PtZnAl2 in Cmcm by DFT (r2SCAN) => distance between the nearest platinum and aluminum atoms 2.56 Å, distance between the nearest platinum and zinc atoms 2.64 Å
HgCoBr<sub>4</sub> in P-42c by r²SCAN+U+rVV10 => Hg 5d orbital occupancy per atom 10, occupied Hg 5d band centre relative to the VBM -5.78 eV, Co 3d orbital occupancy per atom 7.3, occupied Co 3d band centre relative to the VBM -3.36 eV, Br 4p orbital occupancy per atom 5.5, occupied Br 4p band centre relative to the VBM -1.75 eV
NaLiNH in Pnma by hybrid DFT (HSE06) => calculated bandgap 2.21 eV
PbCeCuS<sub>4</sub> in P2<sub>1</sub>/m by DFT (r2SCAN) => net spin moment 0.00 Bohr magnetons per atom
La<sub>4</sub>ZnSe<sub>2</sub>S in P2/m by r²SCAN+rVV10 => ⟨q<sub>Bader</sub>⟩(La) 1.50 e, ⟨q<sub>Bader</sub>⟩(Zn) -1.56 e, ⟨q<sub>Bader</sub>⟩(Se) -1.45 e, ⟨q<sub>Bader</sub>⟩(S) -1.54 e
ScZrGa in I4mm by DFT (r2SCAN) => avg. Bader vol. (Sc) 13.2 Å3, avg. Bader vol. (Zr) 23.5 Å3, avg. Bader vol. (Ga) 24.9 Å3
ScMgZr<sub>2</sub> in P4/mmm by DFT (r2SCAN) => volume per atom 23.0 Å³/atom
K<sub>3</sub>ErSi<sub>2</sub>O<sub>7</sub> in P6<sub>3</sub>/mcm by DFT (r2SCAN) => avg. Bader vol. (K) 19.4 Å3, avg. Bader vol. (Er) 12.9 Å3, avg. Bader vol. (Si) 2.8 Å3, avg. Bader vol. (O) 16.8 Å3